1. Zn at the (11-23)[1-100] symmetric tilt grain boundary in hcp Ru, substituting for Ru, 1.21 solute atoms per nm²: PBEsol + Landauer transport (remark: the same calculation in r2SCAN missed its lab check on pure metals' clean boundaries; may not be converged) impurity-induced excess boundary resistance (resistance × area) 0 fΩ m², specific resistance 0.647 fΩ m², average electron reflection coefficient 52.8 %, G/A (Landauer) 0.8162 ×10¹⁵ S/m²